Calculated properties

We ran DFT (r2SCAN) on the Cl–vacancy complex in tungsten (Pm3̄n) (ground-state W site, vacancies at equilibrium, 1 bar HCl + 1 bar H₂, ignoring compound formation) (remark: not checked against measurements) and found that its log10 of the equilibrium concentration of dissolved Cl in atoms per host atom at 100 °C is -79.2, its log10 of the equilibrium concentration of dissolved Cl in atoms per host atom at 400 °C is -45.9 and its log10 of the equilibrium concentration of dissolved Cl in atoms per host atom at 800 °C is -30.3.
We ran r²SCAN+rVV10 on a Ru atom (in O2Ru; bonded to 2 O, and to 3 Si of the surface) of reacted RuO4 (split into ORu (on Si) and 3 × O (on Si)) on dimerized Si(100) (2×1) fully covered by NH₂/H pairs, one per dimer, with the NH₂ groups in line along one side of the row (adsorbate coverage of 0.85 per nm²) (remark: other products may be lower) and found that its d_min(Ru–O) is 2.13 Å, its length of the longest ruthenium–oxygen bond is 2.19 Å, its minimum Ru–Si bond distance to the substrate is 2.29 Å, its longest Ru–Si bond length to the surface is 2.45 Å and its z coordinate relative to the highest non-hydrogen atom of the slab without adsorbate is -2.6 Å.
When Bi at an Ru site in a-Ru₅₀Ti₅₀ (avg. over sites) is calculated with DFT (r2SCAN) (remark: not checked against measurements; a learned potential made the glass; some hops end in hardly any well; only 2 sites gave a value; sites were chosen for an easy hop of the host's atom), the energy barrier for hopping into an adjacent Ru vacancy is 0.49 eV.
When a Zn atom (neighbours O at 2.02, 2.06, 2.08 and 2.18 Å; H at 1.69 Å; nearest metal In at 3.21 Å; 1.69 Å from the defect) at an O vacancy holding one H (charge -1; as H on metal; the missing O was bonded to 1 In, 1 Ga and 1 Zn; nearest metals In at 1.8 Å, Zn at 2.1 Å, Ga at 2.3 Å, In at 3.2 Å and In at 3.3 Å) in amorphous multicomponent oxide with In, Ga and Zn cations in a mole ratio of 2:3:1 is calculated with LAK on r²SCAN geometries (remark: such values missed their lab check; a learned potential made the glass; it may ionize in a larger cell; metals trap two of the electrons, and in HSE06 such forms are almost never as stable as charge +1; includes a lasting rearrangement of the glass; the sign means little, as η is near 1), the C_Q(⁶⁷Zn) is 18.1 MHz and the electric field gradient asymmetry parameter is 0.99.
When the gas-phase reaction SiBr₄ + (CH₃)₂NNH₂ → SiBr₃NHN(CH₃)₂ + HBr is calculated with ωB97M-V//ωB97X-D3(BJ), the heat of reaction ΔH at 298 K is -2.0 kJ mol⁻¹, the reaction free energy ΔG at 100 °C and 1 bar is 3.8 kJ mol⁻¹, the reaction free energy ΔG at 200 °C and 1 bar is 5.9 kJ mol⁻¹, the reaction free energy ΔG at 300 °C and 1 bar is 7.9 kJ mol⁻¹ and the reaction free energy ΔG at 400 °C and 1 bar is 9.9 kJ mol⁻¹.
When Rh on Si's site in MoSi2 (I4/mmm) (rich limits set by the pure elements or spontaneous vacancies, ignoring other compounds) is calculated with RPBE on r²SCAN geometries (remark: not checked against measurements; may not be converged with the cell's size), the solution energy of Rh under Mo-rich conditions, relative to bulk Rh is 1.70 eV and the solution energy of Rh under Si-rich conditions, relative to bulk Rh is 2.39 eV.
When a H interstitial defect paired with an O vacancy in hexagonal lanthana (P3̄m1) (charge -3, spin 1, on the O site with 4 La at a mean 2.39 Å, about C3v symmetry, nucleus: O with 4 La at 2.30 to 2.50 Å, 2.5 Å from the atom with the most spin, mean of 3 alike) is calculated with r²SCAN on HSE06 geometries (remark: not fully relaxed; in a test radical the isotropic part was over 25% off the all-electron value), the ¹⁷O A_iso is -3.36 MHz and the ¹⁷O anisotropic hfi parameter (A∥ − a)/2 is -1.39 MHz.
When an O atom (bonded to 3 Ga; 3.99 Å from the defect) (the higher in coupling of 2 such) at interstitial H (charge +1; as a hydroxyl; nearest metals Ga at 2.3 Å, Ga at 2.4 Å, Ga at 2.5 Å, Ga at 2.6 Å and Ga at 3.4 Å) in amorphous Ga-Zn oxide (Ga:Zn = 5:1) is calculated with LAK on r²SCAN geometries (remark: such values missed their lab check; a learned potential made the glass; includes a lasting rearrangement of the glass), the ¹⁷O quadrupole coupling C_Q (eQV_zz/h) is 5.30 MHz.
When C on B's site next to a vacancy of B in BN (F-43m) (charge +1, spin 3/2, about Cs symmetry, nucleus: C with 4 N at 1.45 to 1.52 Å, part of the defect, 4.08 Å from the atom with the most spin) is calculated with hybrid DFT (HSE06), the A_iso(¹³C) is -5.33 MHz, the dipolar part of the ¹³C hyperfine interaction, (A∥ − A_iso)/2 is 0.62 MHz, the Voronoi spin population of the atom is -0.006 electrons, the net s-electron spin within the atom's projector augmented-wave sphere is -0.002 electrons and the l = 1 component of the spin population in the atom's PAW sphere is -0.009 electrons.
When the reaction Br(g) → Br(surface) on initially bare Pd(111), after adsorbing 3.8 Br per nm² (0.79 nm² cell) is calculated with r²SCAN+rVV10 (remark: this method missed its lab check; its electronic state is in doubt; r2SCAN+rVV10's magnetism here may be an artefact), the average ΔE of reaction over the coverage range from zero to the present coverage is -3.30 eV.
We ran ωB97M-V//r²SCAN+rVV10 on MeOH adsorbed on hydroxylated monoclinic ZrO2(001), with 7.5 bridging OH per nm² (0.93 intact molecules per nm²) (remark: not checked against measurements) and found that its adsorption energy (negative if bound) is -1.08 eV.
When a Si vacancy near the interface of pseudomorphic Si0.5Ge0.5 on Si(001) (4.8 Å into the Si from interface 1, at a site bonded to 4 Si) is calculated with hybrid DFT (HSE06) (remark: one site in one model), the total spin moment in charge state -2 is 0.00 Bohr magnetons and the shortest Si-Si distance across the vacancy in charge state -2 is 2.64 Å.
When wurtzite AlN alloyed with Mg and Ti at 8.33% and 8.33% of the cation sites, respectively ((0001)-oriented film at +2% biaxial strain, single Al₄₀Mg₄Ti₄N₄₈ special quasirandom structure) is calculated with DFT (LDA) (remark: the same calculation in HSE06 missed its lab check), the calculated band gap (counting any defect levels) is 1.85 eV.
When a Cu interstitial defect paired with substitutional C on the O site in monoclinic hafnia (P2₁/c) (charge -1, on the O site with 4 Hf at 2.14 to 2.25 Å, atom: Cu with 3 O at 1.90 to 2.44 Å, 1 C at 1.92 Å and 5 Hf at 2.57 to 2.81 Å, part of the defect) is calculated with PBEsol ΔSCF on r²SCAN geometries (remark: such values missed their lab check, which had only other elements), the Cu 2p XPS chemical shift vs. Cu on the Hf site (q = -3) is 2.81 eV.
We ran harmonic transition-state theory on rev-vdW-DF2 on the reaction CoCp(CO)2* → CoCp(CO)* + CO* on Si-terminated CoSi2(111) precovered with 6.1 I per nm² (1.49 nm² cell) (remark: this method missed its lab check on clean surfaces' barriers; the layer rearranges into a higher form than its reference, and a lower one may exist; the search may have missed a lower arrangement of the layer; may be too fast, as any rise to the separated fragments isn't counted) and found that its log10 of the rate constant of the forward reaction in s⁻¹ at 200 °C is -4.2, its log10 of the rate constant of the forward reaction in s⁻¹ at 300 °C is -1.8, its log10 of the rate constant of the forward reaction in s⁻¹ at 400 °C is -0.2 and its log10 of the reactive sticking probability at 300 °C, assuming no blocking by the layer is -14.6.
We ran ωB97X-D3(BJ) on the gas-phase reaction HfCpCl3 + SiH(OSiH3)3 → Hf(Si(OSiH3)3)Cl3 + CpH (second reactant: a molecular model of a hydride; surface modeled: silica) (remark: the new group bends back onto the metal, which a surface may not allow) and found that its 298 K reaction entropy at 1 bar is 7.4 J/(mol K) and its zero-point energy difference (products minus reactants) is -2.3 kJ mol⁻¹.
We ran DD-r²SCAN on a H interstitial defect paired with substitutional Li on the Ga site in beta-gallium(III) oxide (C2/m) (4-fold O-coordinated Ga site, mean distance 1.84 Å, total magnetic moment 1 μB for q = 0 and 0 μB for q = -1) (remark: such values missed their lab check) and found that its vertical emission energy for recombination of a conduction band electron with the defect in charge state 0 is 1.95 eV and its E_opt (vertical), electron photoionization to the conduction band from charge -1 is 4.70 eV.
When a Ga atom (neighbours O at 1.86, 1.87, 1.99 and 2.04 Å; H at 1.67 Å; nearest metal Zn at 2.85 Å; 1.67 Å from the defect) at interstitial H (charge -1; as H on metal; nearest metals Ga at 1.7 Å, Zn at 1.7 Å, Ga at 2.4 Å, In at 2.9 Å and In at 2.9 Å) in amorphous multicomponent oxide with In, Ga and Zn cations in a mole ratio of 3:2:1 is calculated with LAK on r²SCAN geometries (remark: such values missed their lab check; a learned potential made the glass; usually not the lowest form at this charge; the sign means little, as η is near 1), the ⁷¹Ga C_Q is -23.5 MHz and the electric field gradient asymmetry parameter is 0.99.
We ran DFT (r2SCAN) on an In atom (bonded to 6 O at 2.10 to 2.33 Å) in amorphous multicomponent oxide with In, Ga and Zn cations in a mole ratio of 3:1:1 (melt-quench model no. 8, without defects) (remark: such values missed their lab check, which had only other elements; a learned potential made the glass; the sign means little, as η is near 1) and found that its ¹¹⁵In nuclear quadrupole coupling constant (C_Q) is -230 MHz and its electric field gradient asymmetry parameter is 0.95.
We ran optB88-vdW//rev-vdW-DF2 on H₂O* on Br-precovered Mo(321), 6.3 Br nm⁻² (surface cell area 1.11 nm²) (remark: the same calculation in rev-vdW-DF2 missed its lab check on clean surfaces) and found that its adsorption energy E_ads (negative = bound) is -0.61 eV and its shift in adsorption energy vs. the clean surface (positive if weaker) is 0.24 eV.
When the recoil ejection of Br from the surface of initially bare Cu(110), then modified (added Br: 2.8 per nm²) (kick along the outward normal to the Br atom, which has 2 Br-Cu bonds to the surface and is outermost, 0.72 nm² cell at 0 K) is calculated with RPBE on r²SCAN geometries (remark: the same calculation in r2SCAN missed its lab check on differences between elements' cohesive energies), the unrelaxed removal energy of neutral Br (all atoms fixed) is 2.79 eV.
We ran PBEsol ΔSCF on r²SCAN+rVV10 geometries on a C atom (bonded to 2 H, C and S) of intact adsorbed BuSH on distorted form of the adsorbate-free c-TaN(100) surface (adsorbate coverage of 0.65 per nm²) (remark: its lab check passed, but had no case like this; the thin slab distorts; the surface is metastable, as it has a lower form; the slab is probably too thin, so it may be 0.4 eV off) and found that its BE(C 1s) relative to the Fermi edge with single-line experimental calibration is 286.10 eV.
When the product complex for the gas-phase silylation reaction Al(CH₃)₂Cl + Si₂Cl₆ → Al(SiCl₃)(CH₃)₂ + SiCl₄ (calculated as a singlet) is calculated with ωB97X-D3(BJ), the length of the Al–Cl bond that is cleaved in the reaction is 2.61 Å, the Al-Cl Mayer bond order (bond broken by the reaction) is 0.27, the internuclear distance R(Si-Si) of the bond that undergoes scission is 4.54 Å, the Mayer bond order of the silicon–silicon bond that breaks during the reaction is 0.00, the aluminum–silicon distance for the bond that the reaction forms is 2.45 Å and the Mayer bond index of the Al-Si bond that the reaction creates is 0.79.
When interstitial O near the a-Al₂O₃/a-InGa₃Zn₂O₈ interface (1.9 Å into the amorphous InGa3Zn2O8 from interface 1, bonded to 2 Ga + 1 Zn at charge +1, bonded to 1 Ga + 1 In + 1 Zn at charge -2) is calculated with HISS (remark: one site in one model; shallow levels aren't counted; includes a wider rearrangement of the stack; the defect moves or rebonds away from this site), the thermodynamically stable charge state with EF at the valence band maximum of amorphous InGa₃Zn₂O₈ is 1 e and the stable charge q with the Fermi energy at the amorphous InGa₃Zn₂O₈ conduction-band edge is -2 e.
When the band of the N-H stretch of weakly hydrogen-bonded NH bonded to two Si (one mode per cell) at the reacting site after the step N-H* + MoCl5 → N-MoCl4* + HCl on β-Si₃N₄(0001) functionalized with NH₂ at 6.0/nm² and NH at 6.0/nm² (cell area 1.5 nm²) is calculated with r²SCAN+rVV10 (remark: such values missed their lab check in r2SCAN+rVV10; other bonds also changed, which the equation doesn't show; the product may have lower forms), the ν̃_harm is 3474 cm-1 and the harmonic wavenumber after deuteration (H → D) is 2539 cm-1.
We ran DFT (r2SCAN) on Mg on Cu's site next to Na on Cu's site in Cu2O (Pn-3m) (charge +1) and found that its average partial charge from Bader analysis of 2 oxygen atoms 1.7 Å away from the defect center is -1.24 e, its average partial charge from Bader analysis of 2 oxygen atoms 2.5 Å away from the defect center is -1.21 e, its average partial charge from Bader analysis of 3 copper atoms 2.9 Å away from the defect center is 0.51 e, its average partial charge from Bader analysis of 2 copper atoms 3.4 Å away from the defect center is 0.52 e, its average partial charge from Bader analysis of 2 oxygen atoms 4.1 Å away from the defect center is -1.13 e and its Bader charge on a single Cu atom at 4.2 Å from the defect centre is 0.56 e.
We ran LAK ΔSCF on r²SCAN geometries on an O atom (bonded to 3 Al at 1.77 to 2.11 Å; 2.1 Å from the defect's centre; 3.4 Å into the amorphous Al2O3 from the electrode's outer plane) at an O vacancy (2.0 Å into the amorphous Al2O3 from the electrode's outer plane) in a stack of amorphous Al2O3 between TaN(001) electrodes with 4.8 more O per nm² (remark: atoms' shifts narrowly missed their lab check; one small model of the interface; the stack has a lower, rebuilt form; includes a wider rearrangement of the stack; the shift's zero is unsure by a few tenths of an eV) and found that its O 1s binding energy shift with respect to the average in defect-free amorphous Al₂O₃ at 3–5.5 Å from the metal is 0.00 eV.
We ran LAK ΔSCF on r²SCAN geometries on a Zn atom (neighbours O at 1.87, 1.95, 1.97 and 2.45 Å; nearest metal Zn at 2.74 Å; 2.5 Å from the defect) at an O vacancy (charge +2; the missing O was bonded to 4 Zn; nearest metals Zn at 2.3 Å, Zn at 2.5 Å, Zn at 2.7 Å, Zn at 2.7 Å and Ga at 3.3 Å) in amorphous GaZnO_x (Ga/Zn = 1/1) (remark: not checked against measurements; a learned potential made the glass; without the cell's charged background, about 0.2 eV higher per unit of positive charge) and found that its Zn 2p binding energy relative to the average for zinc in the defect-free film is 0.66 eV.
We ran harmonic transition-state theory on optB88-vdW//rev-vdW-DF2 on the surface reaction Al(CH₃)₃_ads → Al(CH₃)₂_ads + CH₃_ads on Ru(0001) with a F precoverage of 11.8 × 10¹⁴ atoms/cm² (surface cell area 1.02 nm²) (remark: the same calculation in rev-vdW-DF2 missed its lab check on clean surfaces' barriers; any barrier to entering the layer is left out; no saddle, as the path falls straight to the products; may be too fast, as any rise to the separated fragments isn't counted) and found that its log10 of the reactive sticking probability at 300 °C, assuming no blocking by the layer is 0.0.
We ran DFT (PBEsol) on polar orthorhombic (Pca21) ZrO2 with Er on 6.25% of the cation sites and compensating vacancies on 1.56% of the O sites ((111) film at 0% biaxial strain, one quasi-random Zr30Er2O63 cell, uniform polarization reversal with oxygen crossing the cation planes, through Pbcm) (remark: the same calculation in r2SCAN+rVV10 missed its lab check; real films switch at far lower fields) and found that its intrinsic coercive field from max. dE/dP along the path, forward switching is 16.4 MV/cm and its theoretical intrinsic coercivity from the steepest slope of the polarization-reversal path, backward is 15.0 MV/cm.
We ran one-shot HSE06 on r²SCAN+rVV10 orbitals and geometries on an isolated slab of 5 cation layers cleaved from bulk Fm-3m fluorite CeO₂ parallel to (111) (adsorbate density 3 NH₃/51 Å² on each face) (remark: not checked against measurements) and found that its surface energy γ (mean of both faces, relative to the crystal and free NH3 at 0 K) is 0.45 J/m2, its film energy relative to the bulk cubic (fluorite, Fm-3m) phase and free NH₃ molecules at 0 K is 141.7 meV per cation and its binding energy per adsorbed NH₃ relative to the pristine film (negative for favorable binding) is -0.380 eV.
When an adsorbed Ir cluster of 2 atoms on fluorinated alpha-Al₂O₃ (0001) having 15.3 F/nm² in bridging positions (most stable structure located, not reacted with the substrate) is calculated with r²SCAN+rVV10 (remark: this method missed its lab check), the average adatom–adatom binding energy per atom of the cluster, isolated-adatom reference (positive = attractive) is 2.03 eV, the binding energy of one atom to the rest of the adsorbed cluster, relative to an isolated adatom (positive if bound) is 4.06 eV, the formation energy per atom with respect to bulk metal is 5.29 eV and the binding energy per atom relative to free atoms (positive = bound) is 2.29 eV.